## rhombohedral HgZn₄Se₂Te₃ in R3m
r²SCAN results
formation energy: -0.55 eV per atom

## rhombohedral Mg₃Zn₄Se₇ in R3m
GGA-PBEsol results
formation energy: -0.89 eV per atom